We ran HSE06 with spin–orbit coupling on holes in SrAgAsO4 in Cmcm and found that its Seebeck coefficient at 600 K (doping 1e+18 per cm³) is 753 μV/K, its Seebeck coefficient at 600 K (doping 1e+19 per cm³) is 555 μV/K, its Seebeck coefficient at 600 K (doping 1e+20 per cm³) is 358 μV/K and its Seebeck coefficient at 600 K (doping 1e+21 per cm³) is 171 μV/K.
When holes in the valence band of Tl2PbMo2O8 in R-3m, no. 166 is calculated with r2SCAN with spin–orbit coupling, the Seebeck coefficient at 600 K (doping 1e+18 per cm³) is 790 μV/K, the Seebeck coefficient at 600 K (doping 1e+19 per cm³) is 591 μV/K, the Seebeck coefficient at 600 K (doping 1e+20 per cm³) is 393 μV/K and the Seebeck coefficient at 600 K (doping 1e+21 per cm³) is 194 μV/K.
We ran HSE06 with spin–orbit coupling on n-type carriers in In2Ti2O7 in C2/m, no. 12 and found that its Seebeck coefficient at 600 K (doping 1e+18 per cm³) is -658 μV/K, its Seebeck coefficient at 600 K (doping 1e+19 per cm³) is -462 μV/K, its Seebeck coefficient at 600 K (doping 1e+20 per cm³) is -278 μV/K and its Seebeck coefficient at 600 K (doping 1e+21 per cm³) is -135 μV/K.
We ran HSE06 with spin–orbit coupling on n-type carriers in AgCd2GaS4 in Pmn21, no. 31 and found that its Seebeck coefficient at 600 K (doping 1e+18 per cm³) is -368 μV/K, its Seebeck coefficient at 600 K (doping 1e+19 per cm³) is -182 μV/K and its Seebeck coefficient at 600 K (doping 1e+20 per cm³) is -57 μV/K.
We ran r2SCAN with spin–orbit coupling on holes in TiCoBi in F-43m (remark: The undoped crystal's own electrons and holes change the coefficient by 10 μV/K or more up to 10¹⁹ per cm³ at 900 K, and the second set's often at heavier doping and lower temperature too. Those values hang on the gap, and on giving electrons and holes the same relaxation time. HSE06 gives these bands a gap of 1.10 eV) and found that its Seebeck coefficient at 600 K (doping 1e+18 per cm³) is 764 μV/K, its Seebeck coefficient at 600 K (doping 1e+19 per cm³) is 569 μV/K, its Seebeck coefficient at 600 K (doping 1e+20 per cm³) is 375 μV/K and its Seebeck coefficient at 600 K (doping 1e+21 per cm³) is 206 μV/K.
When holes in ZrP2O6F2 in P-3m1 is calculated with HSE06 with spin–orbit coupling, the Seebeck coefficient at 600 K (doping 1e+18 per cm³) is 713 μV/K, the Seebeck coefficient at 600 K (doping 1e+19 per cm³) is 514 μV/K, the Seebeck coefficient at 600 K (doping 1e+20 per cm³) is 317 μV/K and the Seebeck coefficient at 600 K (doping 1e+21 per cm³) is 124 μV/K.
We ran r2SCAN with spin–orbit coupling on holes in BiScTeO6 in P-31c and found that its Seebeck coefficient at 600 K (doping 1e+18 per cm³) is 532 μV/K, its Seebeck coefficient at 600 K (doping 1e+19 per cm³) is 336 μV/K, its Seebeck coefficient at 600 K (doping 1e+20 per cm³) is 165 μV/K and its Seebeck coefficient at 600 K (doping 1e+21 per cm³) is 83 μV/K.
When n-type carriers in Ca3WO6 in C2/m, no. 12 is calculated with r2SCAN with spin–orbit coupling, the Seebeck coefficient at 600 K (doping 1e+18 per cm³) is -716 μV/K, the Seebeck coefficient at 600 K (doping 1e+19 per cm³) is -517 μV/K, the Seebeck coefficient at 600 K (doping 1e+20 per cm³) is -321 μV/K and the Seebeck coefficient at 600 K (doping 1e+21 per cm³) is -139 μV/K.